DFT results

When LaAuH (P4/nmm) is calculated with DFT-r2SCAN, the interband ε2 (3 eV) is 12 and the interband ε2 (5 eV) is 5.8.
When GaAl (P$\bar{1}$, triclinic) is calculated with DFT-r2SCAN, the interband ε2 (0.5 eV) is 183, the interband ε2 (0.75 eV) is 92, the interband ε2 (1 eV) is 69, the interband ε2 (1.25 eV) is 57, the interband ε2 (1.5 eV) is 53 and the interband ε2 (2 eV) is 18.
When Pa7Te (Fm-3m) is calculated with DFT-r2SCAN, the interband ε2 (0.5 eV) is 186, the interband ε2 (0.75 eV) is 73, the interband ε2 (1 eV) is 54, the interband ε2 (1.25 eV) is 48, the interband ε2 (1.5 eV) is 40 and the interband ε2 (2 eV) is 36.
When CaY$_4$Al$_5$ (P4/mmm, tetragonal) is calculated with DFT-r2SCAN, the interband ε2 (3 eV) is 16 and the interband ε2 (5 eV) is 3.9.
We ran DFT-r2SCAN on ScMgIn$_2$ (Cmcm, orthorhombic) and found that its interband ε2 (3 eV) is 20 and its interband ε2 (5 eV) is 6.4.
When LaMgPd$_6$ (P4/mmm, tetragonal) is calculated with DFT-r2SCAN, the interband ε2 (0.5 eV) is 22, the interband ε2 (0.75 eV) is 26, the interband ε2 (1 eV) is 22, the interband ε2 (1.25 eV) is 20, the interband ε2 (1.5 eV) is 22 and the interband ε2 (2 eV) is 17.
When CuSeS (Pmn21) is calculated with DFT-r2SCAN, the interband ε2 (0.5 eV) is 21, the interband ε2 (0.75 eV) is 17, the interband ε2 (1 eV) is 11, the interband ε2 (1.25 eV) is 6.3, the interband ε2 (1.5 eV) is 4.3 and the interband ε2 (2 eV) is 2.6.
We ran r2SCAN+rVV10 on InTe$_2$ (Cmcm, orthorhombic) and found that its interband ε2 (3 eV) is 9.9 and its interband ε2 (5 eV) is 8.6.
We ran r2SCAN+rVV10 on YIn2Bi (P4/mmm) and found that its interband ε2 (3 eV) is 13 and its interband ε2 (5 eV) is 5.9.
We ran DFT-r2SCAN on Zr$_3$IrC (Cmcm, orthorhombic) and found that its interband ε2 (3 eV) is 12 and its interband ε2 (5 eV) is 11.
When Zn5Ga6 (C2/m) is calculated with DFT-r2SCAN, the interband ε2 (0.5 eV) is 91, the interband ε2 (0.75 eV) is 78, the interband ε2 (1 eV) is 74, the interband ε2 (1.25 eV) is 63, the interband ε2 (1.5 eV) is 61 and the interband ε2 (2 eV) is 45.
We ran DFT-r2SCAN on Y$_2$NiIr$_3$ (R$\bar{3}$m, rhombohedral) and found that its interband ε2 (0.5 eV) is 90, its interband ε2 (0.75 eV) is 69, its interband ε2 (1 eV) is 50, its interband ε2 (1.25 eV) is 41, its interband ε2 (1.5 eV) is 37 and its interband ε2 (2 eV) is 21.
We ran DFT-r2SCAN on HfTa$_5$Mo$_6$ (Immm, orthorhombic) and found that its interband ε2 (0.5 eV) is 56, its interband ε2 (0.75 eV) is 35, its interband ε2 (1 eV) is 30, its interband ε2 (1.25 eV) is 30, its interband ε2 (1.5 eV) is 14 and its interband ε2 (2 eV) is 14.
When Sr2Rh4ZnSn3 (P-4m2) is calculated with DFT-r2SCAN, the interband ε2 (3 eV) is 7.9 and the interband ε2 (5 eV) is 4.2.
When CuZn$_3$ (Cmcm, orthorhombic) is calculated with DFT-r2SCAN, the interband ε2 (0.5 eV) is 26, the interband ε2 (0.75 eV) is 19, the interband ε2 (1 eV) is 5.7, the interband ε2 (1.25 eV) is 4.8, the interband ε2 (1.5 eV) is 5.9 and the interband ε2 (2 eV) is 17.
We ran DFT-r2SCAN on Ca2LaGaO (P4/mmm) and found that its interband ε2 (0.5 eV) is 22, its interband ε2 (0.75 eV) is 20, its interband ε2 (1 eV) is 16, its interband ε2 (1.25 eV) is 15, its interband ε2 (1.5 eV) is 18 and its interband ε2 (2 eV) is 15.